1. D019 SnTi3, (0001) surface, 9.4 Å film: LDA N(E) within ~0.2 eV of E_F 1.470 states/eV per atom
2. tetragonal AGS, (110) surface, 8.0 Å film: PBE+D3(BJ) ionisation energy 5.92 eV
3. ordered GeS0.25Se0.5Te0.25, nanosheet: PBE ionisation energy 4.48 eV
4. ordered PbS0.5Se0.5 (#156), (11-20) surface, 5.0 Å film: PBE ionisation energy 4.53 eV
5. BaMgC2O6 (R-3m), (11-20) surface, 7.5 Å film: r²SCAN E_vac − E_CBM 2.31 eV
6. ordered Mg0.5Cd0.5S (#156), neutral sulfur monovacancy (V_S) (next to 1 Cd and 3 Mg), 36-atom cell, from the pure elements: PET-OMAD-S (machine-learned potential) ΔE_f 3.50 eV
7. Cd3Mg3Se4S2 (#8): LAK enthalpy of mixing ΔH_mix from the P3m1 end members MgCdS2 and MgCdSe2 3.127 meV atom⁻¹
8. Hf3C2N (#12), (100) surface, 13.7 Å film: r2SCAN+rVV10 (remark: doubtful: it includes the strain energy of another functional's geometry) E_surf 1.99 J m-2